compound, space group, case, theory, remark, surface energy σ [J/m2]
orthorhombic LaSiP2F (110), "Pca2_1, orthorhombic", -, r2SCAN meta-GGA, -, 0.7
cubic actinium oxyfluoride (110), "F-43m, cubic", -, r2SCAN meta-GGA, -, 0.8
Cs3BiTe3, C2/c, (201) surface, r2SCAN+rVV10, -, 0.2
orthorhombic TlPbZrTaO6 (120), "Pmn2_1, orthorhombic", -, r2SCAN meta-GGA, -, 0.9
wurtzite aluminium phosphide (11-20), "P6_3mc, hexagonal", -, r2SCAN+rVV10, -, 1.1
rhombohedral BPH6 (10-11), "R3, rhombohedral", -, r2SCAN+rVV10, may be polar, 0.4
orthorhombic HgGaAlGeAs4 (201), "P222, orthorhombic", -, r2SCAN meta-GGA, -, 0.7
hexagonal MoZn2 (11-20), "P6_3/mmc, hexagonal", -, r2SCAN meta-GGA, -, 1.9
orthorhombic HZO (110), "Cmmm, orthorhombic", -, r2SCAN meta-GGA, -, 1.4
trigonal MgAs2Cl2 (0001), "P-3m1, trigonal", -, r2SCAN+rVV10, -, 0.1
tetragonal Ti5NbTe2 (112), "P-4m2, tetragonal", -, r2SCAN+rVV10, -, 1.6
tetragonal Fe8NiRh3 (001), "P4/mmm, tetragonal", -, r2SCAN meta-GGA, -, 2.4
Nb2FeOsSb2, P-4m2, "(112) surface, no spin", r2SCAN meta-GGA, -, 2.1
hexagonal Nb2IrAl3 (10-10), "P6_3/mmc, hexagonal", -, GGA-PBEsol, -, 2.0
Cu3Al4Si4, Ibam, (170) surface, r2SCAN meta-GGA, -, 1.0
monoclinic RbBiO2 (010), "C2/c, monoclinic", -, r2SCAN meta-GGA, -, 0.2
orthorhombic K5Te (012), "Pmmn, orthorhombic", -, r2SCAN meta-GGA, -, 0.1
monoclinic Sr2GeI2 (111), "C2/m, monoclinic", -, r2SCAN meta-GGA, -, 0.3
rhombohedral TiV2N3 (01-18), "R-3m, rhombohedral", -, r2SCAN meta-GGA, -, 1.7
orthorhombic AuGa (100), "Pnma, orthorhombic", -, GGA-PBEsol, -, 1.0
cubic Rb2WO3(TeO3), "P-43m, cubic", (211) face, r2SCAN meta-GGA, may be polar, 0.7
BaMgCdBiSb, P2/m, (11-1) surface, r2SCAN meta-GGA, -, 0.3
orthorhombic bismuth(III) selenide (311), "Fddd, orthorhombic", -, r2SCAN+rVV10, -, 0.3
tetragonal InAl2BiSb2 (201), "P-4m2, tetragonal", -, r2SCAN+rVV10, may be polar, 0.7
Y11Fe12C18, I4/mmm, (001) surface, r2SCAN meta-GGA, -, 1.2
monoclinic U2Mn2C3 (31-1), "C2/m, monoclinic", -, r2SCAN meta-GGA, -, 1.5
hexagonal KNi2In9 (10-10), "P6/mmm, hexagonal", no spin, r2SCAN meta-GGA, -, 0.6
tetragonal TiPdPb (100), "P-4, tetragonal", -, r2SCAN meta-GGA, may be polar, 1.4
monoclinic calcium bismuth tantalate (11-1), "C2/m, monoclinic", -, r2SCAN+rVV10, -, 1.2
orthorhombic YZn2Ga (100), "Cmcm, orthorhombic", -, r2SCAN meta-GGA, -, 1.4
orthorhombic KNaAl2Sb8 (013), "Pmn2_1, orthorhombic", -, r2SCAN+rVV10, may be polar, 0.6
CsGaSBr2, P-1, (1-10) surface, r2SCAN meta-GGA, -, 0.1